{"compound": "hydroxylated α-cristobalite SiO2(101) with 4.9 single silanols per nm²", "system": "reaction O-Mn(EtCp)* + H2O → O-Mn(OH)* + EtCpH (co-reactant's ligand exchange; following O-H* + Mn(EtCp)2 → O-Mn(EtCp)* + EtCpH; the grafted Mn is bonded to one O and one OH of the surface), slab model with a 1.63 nm² lateral cell", "method": "RPBE//r2SCAN+rVV10", "remark": "r2SCAN+rVV10 missed its lab check on barriers", "activation barrier (from the adsorbed state) [eV]": 0.36, "transition-state energy (relative to the separated reactants) [eV]": 0.17, "reverse barrier (from the adsorbed products) [eV]": 0.57, "overall barrier (largest rise from any state to a later one, desorption included) [eV]": 0.36}
{"compound": "Ge(100)-(2×1):I with one I per dimer atom", "system": "etch step (*Ge)2(*GeI)GeI + HI(g) → (*Ge)2GeI2 + *GeHI (HI breaking the Ge-Ge dimer bond), simulation box with 1.28 nm² in-plane area", "method": "r2SCAN+rVV10", "remark": "this method missed its lab check on barriers", "activation barrier (from the adsorbed state) [eV]": 2.39, "transition-state energy (relative to the separated reactants) [eV]": 2.17, "reverse barrier [eV]": 1.03, "overall barrier (largest rise from any state to a later one) [eV]": 2.39}